Simulation summary

Compound  Method  Remark  Result
BaO<sub>2</sub>(001) (I4/mmm) covered by ScPt<sub>3</sub>(100) (Pm-3m)  r2SCAN+rVV10  this method failed a lab check: work of separation  work of separation (WoS) 4.01 J/m2
Pmn21 WTe2(001) on Cmcm CaTi2O4(010)  r2SCAN+rVV10  -  work of separation (WoS) 0.77 J/m2; shortest film–substrate distance 2.71 Å; contact potential difference Φ(WTe<sub>2</sub>) − Φ(CaTi<sub>2</sub>O<sub>4</sub>) 0.32 eV
FePt(101) (P4/mmm) covered by ZrC(100) (Fm-3m)  r2SCAN+rVV10  -  work of separation (WoS) 2.61 J/m2; shortest film–substrate distance 2.03 Å; contact potential difference Φ(ZrC) − Φ(FePt) -0.73 eV
SrZnO<sub>2</sub>(001) (Pnma) covered by WC(11-20) (P-6m2)  r2SCAN+rVV10  this method failed a lab check: work of separation  work of separation (WoS) 2.40 J/m2